At the DFT (r2SCAN) level, the (101) surface plane of tetragonal Hf2Zn [I4/mmm, #139] (half a plane of Zn termination above Hf) shows a vacuum work function of 3.9 eV.
At the DFT (r2SCAN) level, the (001) surface plane of triclinic LaB2O4Cl [P-1, #2] (Cl termination above La, from the bulk band edges) shows an electron affinity (EA) of 3.4 eV.
According to DFT (r2SCAN), a random solid solution of Zr0.75Nb0.25B2 [P6/mmm, #191] has a heat of formation of -1.0 eV atom⁻¹.
At the DFT (r2SCAN) level, zinc-blende AlAs [F-43m, #216] shows a distance to the convex hull of 0.0 meV/atom, a cohesive energy of 3.86 eV atom⁻¹ and a D_calc of 3.70 g/cc. As measured, it has a cohesive energy of 179 kcal/mol (zincblende) and a density of 3.76 g/cm³ (cubic, 300 K).
According to DFT (r2SCAN), the (010) surface of Sr4Hf3SnO12 [P-1] (ending in 2 O over Sr2HfSnO2, from the bulk band edges) has an electron affinity (EA) of 1.8 eV.
At the r2SCAN+rVV10 level, the (011) surface of Rb2AgVS4 [Fddd] (ending in Rb over S, from the bulk band edges) shows an ionization energy of 4.1 eV.
At the DFT (r2SCAN) level, the (01-12) surface plane of trigonal Ba2LaFe3O9 [P-3m1, #164] (half a plane of O termination above BaFeO) shows a directionally averaged mean tensile surface stress f of 1.3 N/m.
At the hybrid DFT (HSE06) level, a hafnium dopant on a samarium site (Hf_Sm) in monoclinic CsSm(CO3)2 [C2/c, #15] (remark: further charges may be stable; 4f levels left out) shows a charge-state transition level (+1/0) referenced to the VBM of 5.00 eV and a charge-state transition level (+1/0) under the CBM of 1.04 eV.
According to r2SCAN with HSE06 band edges, nitrogen in an interstitial position (N_i) in anatase TiO2 has a charge-state transition level (+5/+3) referenced to the VBM of 1.29 eV and a charge-state transition level (+5/+3) under the CBM of 2.35 eV.
According to r2SCAN+rVV10 with HSE06 band edges, a nitrogen dopant on a selenium site (N_Se) in monoclinic CsTeSe3 [P21/c, #14] (site 4e at 0.12 0.6 0.47) (remark: further charges may be stable) has an E_ZPL (electron capture, initial charge 0) of 1.08 eV, a d_FC (electron capture, initial charge state 0) of 0.50 eV, an average phonon energy ⟨ħω⟩ for electron trapping at a defect of charge 0 of 26 meV, a lower bound on the Huang–Rhys factor S for electron capture in charge state 0 of 19.5, a classical ΔE_b for nonradiative electron capture at charge 0 of 0.17 eV and an emission peak energy for radiative electron capture in charge state 0 of 0.58 eV.
At the r2SCAN with HSE06 band edges level, a silicon self-interstitial (Si_i) in chalcopyrite CdSiAs2 (in the growth that favours it most) shows a formation energy in the -2 charge state with the Fermi level at the valence band maximum of 6.52 eV.
At the DFT (r2SCAN) level, the dilute limit of Si doping in cubic ErMnNi4 [F-43m, #216] (remark: it replaces Ni) shows a dissolution enthalpy under solute-saturated conditions of 0.36 eV and a ΔV of 0.5 Å³ per solute atom.